At the PBEsol + harmonic transition-state theory on rescaled r2SCAN geometries and vibrations level, interstitial iodine (I_i) diffusion in PtAl2 in No. 225 (at the energy minimum I displaces one Pt atom and sits on its lattice site) (remark: not checked against measurements; the lowest interstitial has a host atom off its site, which may take a high barrier to reach; in the undisturbed crystal it would dissolve less, bind to vacancies much more strongly and perhaps move faster) shows a base-10 logarithm of the diffusivity D (m²/s) at 100 °C of -39.2, a base-10 logarithm of the diffusivity D (m²/s) at 400 °C of -24.5, a base-10 logarithm of the diffusivity D (m²/s) at 800 °C of -17.8, an effective activation energy of diffusivity, −kB d(ln D)/d(1/T), at 400 °C of 2.43 eV and a log10 D0 (D0 in m²/s, T = 400 °C) of -6.3. According to RPBE + harmonic transition-state theory on rescaled r2SCAN geometries and vibrations, an extra C atom in amorphous Ta2N (mean over cells, no tunneling) (remark: not checked against measurements; a most stable site has a host atom moved to another place, and a lower one may have been missed; an unconverged hop may be higher; for H in metallic glasses such barriers are mostly above the measured ones; a learned potential made the glass; may be off by several orders of magnitude) has a decimal logarithm of diffusivity D in m²·s⁻¹ at T = 25 °C of -49.0, a decimal logarithm of diffusivity D in m²·s⁻¹ at T = 100 °C of -40.5 and a decimal logarithm of diffusivity D in m²·s⁻¹ at T = 400 °C of -25.3. At the PBEsol + harmonic transition-state theory on rescaled r2SCAN geometries and vibrations level, an excess oxygen atom in a-W64B20N16 (averaged over cells, tunneling neglected) (remark: not checked against measurements; a most stable site has a host atom moved to another place, and a lower one may have been missed; an unconverged hop may be higher; for H in metallic glasses such barriers are mostly above the measured ones; a learned potential made the glass; may be off by several orders of magnitude) shows a decimal logarithm of diffusivity D in m²·s⁻¹ at T = 25 °C of -45.7, a decimal logarithm of diffusivity D in m²·s⁻¹ at T = 100 °C of -37.9 and a decimal logarithm of diffusivity D in m²·s⁻¹ at T = 400 °C of -24.0. At the r2SCAN + harmonic transition-state theory level, interstitial iodine (I_i) diffusion in TiAl3 in No. 139 (I on the Al site with that Al atom displaced, slowest direction (nearly isotropic)) (remark: not checked against measurements; the lowest interstitial has a host atom off its site, which may take a high barrier to reach; a lower, broken-up form of the interstitial isn't counted; the small cell strains the saddle, raising its energy; one saddle of the network is mostly a move of host atoms, with an assumed prefactor; a lower path may have been missed; most of the impurity would be trapped at vacancies, so a measured diffusivity would be lower; reaching this path from the most stable site may cost more) shows a base-10 logarithm of the diffusivity D (m²/s) at 100 °C of -38.8, a base-10 logarithm of the diffusivity D (m²/s) at 400 °C of -24.5, a base-10 logarithm of the diffusivity D (m²/s) at 800 °C of -17.9, an effective activation energy of diffusivity, −kB d(ln D)/d(1/T), at 400 °C of 2.37 eV and a log10 D0 (D0 in m²/s, T = 400 °C) of -6.7. At the r2SCAN + harmonic transition-state theory level, an extra S atom in amorphous Ti42Si8N50 (mean over cells, no tunneling) (remark: not checked against measurements; the glass itself settled at a site, which makes this unsure; a most stable site has a host atom moved to another place, and a lower one may have been missed; mostly host atoms move at a saddle, so the prefactor is poor; a cell of the glass isn't fully settled; the settled glass's own saddles weren't calculated, which makes the barrier unsure; a site's energy may be too low, if the glass itself settled; for H in metallic glasses such barriers are mostly above the measured ones; a learned potential made the glass; may be off by several orders of magnitude) shows a decimal logarithm of diffusivity D in m²·s⁻¹ at T = 25 °C of -71.3, a decimal logarithm of diffusivity D in m²·s⁻¹ at T = 100 °C of -58.3 and a decimal logarithm of diffusivity D in m²·s⁻¹ at T = 400 °C of -35.3. At the PBEsol + harmonic transition-state theory on rescaled r2SCAN geometries and vibrations level, interstitial oxygen (O_i) diffusion in ZrN in No. 225 (remark: not checked against measurements; most of the impurity would be trapped at vacancies, so a measured diffusivity would be lower) shows a base-10 logarithm of the diffusivity D (m²/s) at 100 °C of -38.4, a base-10 logarithm of the diffusivity D (m²/s) at 400 °C of -23.8, a base-10 logarithm of the diffusivity D (m²/s) at 800 °C of -17.1, an effective activation energy of diffusivity, −kB d(ln D)/d(1/T), at 400 °C of 2.42 eV and a log10 D0 (D0 in m²/s, T = 400 °C) of -5.7. At the PBEsol + harmonic transition-state theory on rescaled r2SCAN geometries and vibrations level, an excess oxygen atom in a-Ni50Zr50 (averaged over cells, tunneling neglected) (remark: not checked against measurements; a site's energy may be too low, if the glass itself settled; a most stable site has a host atom moved to another place, and a lower one may have been missed; for H in metallic glasses such barriers are mostly above the measured ones; a learned potential made the glass; may be off by several orders of magnitude) shows a decimal logarithm of diffusivity D in m²·s⁻¹ at T = 25 °C of -35.1, a decimal logarithm of diffusivity D in m²·s⁻¹ at T = 100 °C of -29.4 and a decimal logarithm of diffusivity D in m²·s⁻¹ at T = 400 °C of -19.2. According to r2SCAN+rVV10 + harmonic transition-state theory on rescaled r2SCAN geometries and vibrations, interstitial hydrogen (H_i) diffusion in TaN in No. 189 (∥ (001) plane, direction of lowest diffusivity, no quantum tunneling) (remark: not checked against measurements) has a base-10 logarithm of the diffusivity D (m²/s) at 100 °C of -48.4, a base-10 logarithm of the diffusivity D (m²/s) at 400 °C of -29.2, a base-10 logarithm of the diffusivity D (m²/s) at 800 °C of -20.3 and a log10 D0 (D0 in m²/s, T = 400 °C) of -5.3. At the r2SCAN + harmonic transition-state theory level, O migration by the interstitial mechanism in TiC in Fm-3m (at rest O takes a site of C and pushes that atom out) (remark: not checked against measurements; a lower path may have been missed; most of the impurity would be trapped at vacancies, so a measured diffusivity would be lower) shows a base-10 logarithm of the diffusivity D (m²/s) at 100 °C of -65.8, a base-10 logarithm of the diffusivity D (m²/s) at 400 °C of -39.9, a base-10 logarithm of the diffusivity D (m²/s) at 800 °C of -27.9, an effective activation energy of diffusivity, −kB d(ln D)/d(1/T), at 400 °C of 4.30 eV and a log10 D0 (D0 in m²/s, T = 400 °C) of -7.8. According to PBEsol + harmonic transition-state theory on rescaled r2SCAN geometries and vibrations, S migration by the interstitial mechanism in TiAlN2 in I41/amd (at rest S takes a site of N and pushes that atom out, in the slowest direction, along [001]) (remark: not checked against measurements; the small cell strains the interstitial, raising its energy; the small cell strains the saddle, raising its energy; one saddle of the network is mostly a move of host atoms, with an assumed prefactor; a lower path may have been missed; most of the impurity would be trapped at vacancies, so a measured diffusivity would be lower) has a base-10 logarithm of the diffusivity D (m²/s) at 100 °C of -53.5, a base-10 logarithm of the diffusivity D (m²/s) at 400 °C of -32.5, a base-10 logarithm of the diffusivity D (m²/s) at 800 °C of -22.9, an effective activation energy of diffusivity, −kB d(ln D)/d(1/T), at 400 °C of 3.46 eV and a log10 D0 (D0 in m²/s, T = 400 °C) of -6.7. At the PBEsol + harmonic transition-state theory on rescaled r2SCAN geometries and vibrations level, interstitial boron (B_i) diffusion in Ti2AlN in No. 194 (highest-D direction, (001) in-plane) (remark: not checked against measurements) shows a base-10 logarithm of the diffusivity D (m²/s) at 100 °C of -21.2, a base-10 logarithm of the diffusivity D (m²/s) at 400 °C of -14.7, a base-10 logarithm of the diffusivity D (m²/s) at 800 °C of -11.7, an effective activation energy of diffusivity, −kB d(ln D)/d(1/T), at 400 °C of 1.08 eV and a log10 D0 (D0 in m²/s, T = 400 °C) of -6.6. At the RPBE + harmonic transition-state theory on rescaled r2SCAN geometries and vibrations level, an extra C atom in amorphous TiSi (mean over cells, no tunneling) (remark: not checked against measurements; a site's energy may be too low, if the glass itself settled; a most stable site has a host atom moved to another place, and a lower one may have been missed; for H in metallic glasses such barriers are mostly above the measured ones; a learned potential made the glass; may be off by several orders of magnitude) shows a decimal logarithm of diffusivity D in m²·s⁻¹ at T = 25 °C of -42.0, a decimal logarithm of diffusivity D in m²·s⁻¹ at T = 100 °C of -34.9 and a decimal logarithm of diffusivity D in m²·s⁻¹ at T = 400 °C of -22.3. According to PBEsol + harmonic transition-state theory on rescaled r2SCAN geometries and vibrations, Ar migration by the interstitial mechanism in HfN in Fm-3m (at rest Ar takes a site of N and pushes that atom out) (remark: not checked against measurements; the small cell strains the interstitial, raising its energy; the small cell strains the saddle, raising its energy; one saddle of the network is mostly a move of host atoms, with an assumed prefactor; most of the impurity would be trapped at vacancies, so a measured diffusivity would be lower) has a base-10 logarithm of the diffusivity D (m²/s) at 100 °C of -30.6, a base-10 logarithm of the diffusivity D (m²/s) at 400 °C of -20.1, a base-10 logarithm of the diffusivity D (m²/s) at 800 °C of -15.2, an effective activation energy of diffusivity, −kB d(ln D)/d(1/T), at 400 °C of 1.74 eV and a log10 D0 (D0 in m²/s, T = 400 °C) of -7.1. At the r2SCAN + harmonic transition-state theory level, P migration by the interstitial mechanism in RuO2 in P42/mnm (in the slowest direction, along [001]) (remark: not checked against measurements; run without spin, though r2SCAN would give the crystal moments; one saddle of the network is mostly a move of host atoms, with an assumed prefactor; a lower path may have been missed; most of the impurity would be trapped at vacancies, so a measured diffusivity would be lower) shows a base-10 logarithm of the diffusivity D (m²/s) at 100 °C of -31.1, a base-10 logarithm of the diffusivity D (m²/s) at 400 °C of -20.5, a base-10 logarithm of the diffusivity D (m²/s) at 800 °C of -15.6, an effective activation energy of diffusivity, −kB d(ln D)/d(1/T), at 400 °C of 1.76 eV and a log10 D0 (D0 in m²/s, T = 400 °C) of -7.3. According to r2SCAN+rVV10 + harmonic transition-state theory on rescaled r2SCAN geometries and vibrations, interstitial carbon (C_i) diffusion in Ta4N5 in No. 87 (via kick-out of N by C, along the fastest diffusion direction, [001]) (remark: not checked against measurements; most of the impurity would be trapped at vacancies, so a measured diffusivity would be lower) has a base-10 logarithm of the diffusivity D (m²/s) at 100 °C of -47.3, a base-10 logarithm of the diffusivity D (m²/s) at 400 °C of -28.7, a base-10 logarithm of the diffusivity D (m²/s) at 800 °C of -20.0, an effective activation energy of diffusivity, −kB d(ln D)/d(1/T), at 400 °C of 3.10 eV and a log10 D0 (D0 in m²/s, T = 400 °C) of -5.5. At the RPBE + harmonic transition-state theory on rescaled r2SCAN geometries and vibrations level, N migration by the interstitial mechanism in Ta2C in P-3m1 (in the fastest direction, within the (001) plane) (remark: not checked against measurements; one saddle of the network is mostly a move of host atoms, with an assumed prefactor) shows a base-10 logarithm of the diffusivity D (m²/s) at 100 °C of -37.6, a base-10 logarithm of the diffusivity D (m²/s) at 400 °C of -23.6, a base-10 logarithm of the diffusivity D (m²/s) at 800 °C of -17.0, an effective activation energy of diffusivity, −kB d(ln D)/d(1/T), at 400 °C of 2.34 eV and a log10 D0 (D0 in m²/s, T = 400 °C) of -6.1.